Simulation summary

ωB97X-D3(BJ) gives gaseous WO2Me⁺ (singlet, cation of: methyldioxotungsten) a center-to-ligand W-O separation of 1.666 angstrom, a tungsten–carbon distance of 2.064 angstrom, a C–W–O angle of 101 deg and an angle subtended at W by two O atoms of 104 deg.
B3LYP-D4/C-PCM predicts that the intermediate of the WO2(OH)-OWO2OH + HBr reaction (WO3 cluster model, W–O cleavage, in water) (3 further explicit waters, etchant at 1 mol/L, its parts already together, a path on which the metal first binds the new group; at this point: with the bond whole and a new group other than water on the metal) has a r(W–O_leaving) of 2.275 angstrom, a new W–Br bond length of 2.598 angstrom and a new bond–leaving group bond angle of 81 deg.
PBE0-D3(BJ) predicts that gaseous WOF4(NH3) has a d_W-O (central atom-ligand bond) of 1.677 angstrom, a d_W-F (central atom-ligand bond) of 1.860 angstrom, a d_W-N (central atom-ligand bond) of 2.405 angstrom, a partial charge on the central W from IAO population analysis of 2.25 e and a net Bader charge on the W center of 3.30 e.
PBE0-D3(BJ) gives gaseous WO(NH2)4 a d_W-O (central atom-ligand bond) of 1.698 angstrom, a shortest W-N bond length (center to ligand) of 1.969 angstrom, a d_max(W-N), center to ligand of 1.983 angstrom, a partial charge on the central W from IAO population analysis of 1.82 e and a net Bader charge on the W center of 2.89 e.
ωB97X-D3(BJ) gives gaseous WO2Et2 (name: diethyldioxotungsten) a center-to-ligand W-O separation of 1.701 angstrom, a center-to-ligand W-C separation of 2.108 angstrom, an angle subtended at W by two C atoms of 111 deg, a smallest angle between W–C and W–O bonds at the same W atom of 108 deg, a θ_max(C–W–O) of 110 deg and an angle subtended at W by two O atoms of 111 deg.
B3LYP-D4/C-PCM gives the second transition state in the aqueous cleavage of the W-O bond of WO2(OH)-OWO2OH (a cluster model of WO3) by two HF (3 further explicit waters, etchant at 1 mol/L, its parts already together, a path on which the metal first binds the new group; at this point: 3 H transfers) a r(W–O_leaving) of 2.246 angstrom and an unsigned wavenumber of the imaginary mode of 431 cm⁻¹.
PBE0-D3(BJ) gives gaseous WOF4(SMe2) a d_W-O (central atom-ligand bond) of 1.675 angstrom, a shortest W-F bond length (center to ligand) of 1.850 angstrom, a d_max(W-F), center to ligand of 1.864 angstrom, a d_W-S (central atom-ligand bond) of 2.841 angstrom, a partial charge on the central W from IAO population analysis of 2.21 e and a net Bader charge on the W center of 3.26 e.
ωB97X-D3(BJ) gives gaseous WO2(NMe2)⁻ (singlet, anion of: (dimethylamido)dioxotungsten) a center-to-ligand W-O separation of 1.741 angstrom, a tungsten–nitrogen distance of 1.970 angstrom, a N–W–O angle of 120 deg and an angle subtended at W by two O atoms of 119 deg.